HSE06 hybrid DFT predicts that Y<sub>2</sub>IrRh (Fm-3m) has a density of electronic states g(E) within roughly 0.2 eV on either side of the Fermi level of 0.301 states/eV per atom and a mean magnitude of the group velocity on the Fermi surface of 5.556 10⁵ m/s.
SCAN predicts that Cd<sub>2</sub>SnPbGe<sub>2</sub>P<sub>2</sub>As<sub>2</sub> (P1) (+1.6% biaxial strain in the (100) plane) has a density of electronic states g(E) within roughly 0.2 eV on either side of the Fermi level of 0.096 states/eV per atom.
rVV10 gives TiRu4Al3 (I4/mmm) a density of electronic states g(E) within roughly 0.2 eV on either side of the Fermi level of 0.788 states/eV per atom.
r2SCAN meta-GGA gives Nb<sub>2</sub>Al (I4/mmm) a density of electronic states g(E) within roughly 0.2 eV on either side of the Fermi level of 1.018 states/eV per atom and a mean magnitude of the group velocity on the Fermi surface of 2.826 10⁵ m/s.